Computed values

1. (101) surface of α-cristobalite SiO₂ bearing 2.4 trimethylsiloxy and 2.4 OH groups per square nanometer, O atom (in Cl2OS; bonded to S, and to Si of the surface) of reacted SOCl2 (turned into CH3Cl2OS (with CH3 from the slab, on Si)), adsorbed at an areal density of 0.61/nm²: r²SCAN on r²SCAN+rVV10 geometries (remark: one of several forms of this termination; other products may be lower) ground-state QTAIM charge of O -1.38 e, final-state Bader charge of O, including the core-hole charge -0.82 e, adsorbate Bader electron gain in the core-hole state (overstates charge transfer) 0.27
2. excess fluorine atom in a-Ir₄₅Ta₅₅, single cell, lowest-energy site, Ta neighbors at 2.08, 2.13 and 2.17 Å: r2SCAN (remark: a most stable site has a host atom moved to another place, and a lower one may have been missed; a learned potential made the glass) QTAIM charge on F -0.80 e, approximate partial volume of F 0.0 Å^3, maximum host-atom displacement d_max (found for iridium) 2.67 Å
3. a-InGaZnO (In:Ga:Zn = 1:1:2), In atom (bonded to 5 O and 1 H; to 5 O without the defect; 2.18 Å from the defect) at interstitial H (charge -1; as H on metal; nearest metals Ga at 1.7 Å, Zn at 2.2 Å, In at 2.2 Å, Zn at 2.8 Å and In at 3.1 Å): r2SCAN (remark: such values missed their lab check, which had only other elements; a learned potential made the glass; usually not the lowest form at this charge) ¹¹⁵In quadrupolar coupling constant C_Q -177 MHz, quadrupolar asymmetry parameter η_Q 0.57
4. low-density a-InGaZnO₄ (ρ = 5.24 g/cm³), O atom (bonded to 3 In and 1 Zn; 3.53 Å from the defect) at interstitial H (charge +1; as a hydroxyl; nearest metals Zn at 2.4 Å, Zn at 2.4 Å, Zn at 2.7 Å, In at 2.8 Å and Ga at 2.9 Å): r2SCAN (remark: not checked against measurements; a learned potential made the glass; includes a lasting rearrangement of the glass; without the cell's charged background, about 0.2 eV higher per unit of positive charge; with the core hole its sign may differ) initial-state ΔBE(O 1s) vs. the O mean in the defect-free film 0.17 eV, initial-state O 1s core-level binding energy shift relative to the same atom in the defect-free structure 0.10 eV
5. Al(C2H5)Cl2 adsorbed on Al/Ru-terminated RuAl(110): r²SCAN+rVV10//rev-vdW-DF2 (remark: the same calculation in rev-vdW-DF2 missed its lab check on binding energies; the slab's lower magnetic state isn't used) ΔG_ads (harmonic approximation, 200 °C, 10 Pa) -1.31 eV, ΔG_ads (harmonic approximation, 300 °C, 10 Pa) -1.02 eV, ΔG_ads (harmonic approximation, 400 °C, 10 Pa) -0.74 eV
6. 4H-SiC (P63mc), Ir on C's site, 4H polytype, quasi-cubic (k) C site, charge -1, Ir relaxed off the site, no free-carrier scattering, averaged over directions: PBEsol (partly with r²SCAN force constants) + T-matrix and Boltzmann transport (remark: the same calculation in r2SCAN missed its lab check on dopants that give free carriers; the defect's scattering is probably a little low; from a small supercell, whose images affect the defect strongly) k_L (300 K, defect conc. 1e17 cm⁻³) 417 W/(m K), phonon heat conductivity for 1 × 10¹⁸ defects per cubic centimetre at room temperature 375 W/(m K), 300 K lattice thermal conductivity at a defect density of 1E19 cm-3 260 W/(m K), lattice thermal conductivity at room temperature for a defect concentration of 1 × 10²⁰ cm⁻³ 105 W/(m K)
7. gas-phase ligand-exchange reaction WH₃Cl₂ + BH₃ → WH₄Cl + BH₂Cl: collision-limit rate theory on PBE0-D3(BJ)//ωB97X-D3(BJ) (remark: not checked against measurements; no saddle was found, and the real rate may be far lower; the pair may be trapped as a complex; strong spin-orbit coupling is left out) decadic logarithm of an upper limit on the reaction rate constant in cm³ per molecule per second at 100 °C in the high-pressure limit -15.6, decadic logarithm of an upper limit on the reaction rate constant in cm³ per molecule per second at 200 °C in the high-pressure limit -14.0, decadic logarithm of an upper limit on the reaction rate constant in cm³ per molecule per second at 300 °C in the high-pressure limit -13.0, decadic logarithm of an upper limit on the reaction rate constant in cm³ per molecule per second at 400 °C in the high-pressure limit -12.2
8. h-BN (P6₃/mmc, hexagonal), N antisite on the B site complexed with an Al-for-B substitution, at the measured lattice, charge +1, spin 1/2, about C1 symmetry, nucleus: N with 1 N at 1.40 Å and 2 B at 1.47 to 1.52 Å, 1.4 Å from the atom with the most spin: PBEsol on HSE06 geometries a_iso(¹⁴N) -0.84 MHz, axial part b of the ¹⁴N hyperfine interaction (A∥ = a_iso + 2b) 5.10 MHz, quadrupolar coupling constant C_Q for nitrogen-14 5.28 MHz, local spin population from Voronoi analysis 0.090 electrons